- rhombohedral Ba₆Re₂ON₆ (R3̄): r2SCAN meta-GGA mean phonon frequency (Ba) 87 cm-1, mean phonon frequency (Re) 144 cm-1, mean phonon frequency (O) 237 cm-1, mean phonon frequency (N) 382 cm-1
- monoclinic Lu(OH)₂Cl (P2₁/m), mobile holes (h⁺): HSE06+SOC Seebeck coefficient at 900 K (doping 1e+18 per cm³) 768 μV/K, Seebeck coefficient at 900 K (doping 1e+19 per cm³) 570 μV/K, Seebeck coefficient at 900 K (doping 1e+20 per cm³) 374 μV/K, Seebeck coefficient at 900 K (doping 1e+21 per cm³) 194 μV/K
- MgSnN2 (I-42d), electrons: r²SCAN+SOC Seebeck coefficient at 900 K (doping 1e+18 per cm³) -417 μV/K, Seebeck coefficient at 900 K (doping 1e+19 per cm³) -227 μV/K, Seebeck coefficient at 900 K (doping 1e+20 per cm³) -84 μV/K
- cubic BaSrMgWO₆ (F4̄3m), n-type carriers: HSE06+SOC Seebeck coefficient at 300 K (doping 1e+18 per cm³) -659 μV/K, Seebeck coefficient at 300 K (doping 1e+19 per cm³) -461 μV/K, Seebeck coefficient at 300 K (doping 1e+20 per cm³) -268 μV/K, Seebeck coefficient at 300 K (doping 1e+21 per cm³) -108 μV/K